Computed values

At the rev-vdW-DF2 level, breakdown of CHCCHCCCHCO already adsorbed on ruthenium (10-11) into CHCCHCCCH* and CO* (remark: not checked against measurements) shows a Δ_rE for separately adsorbed species of -0.37 eV.

According to RPBE//rev-vdW-DF2, breakdown of MoO2(C2H5)I already adsorbed on molybdenum (110) into MoO2I* and C2H5* (remark: this method puts whole depositions too far uphill; a bond is so stretched that an adsorbate may be little more than its pieces) has a Δ_rE for separately adsorbed species of -0.40 eV.